Within r2SCAN+rVV10, CaAgCl₃ (R3c) is found to have a volume per atom of 25 Å³ per atom.

Within r²SCAN, PtBe₁₂ (I4/mmm) is found to have a volume per atom of 8 Å³ per atom.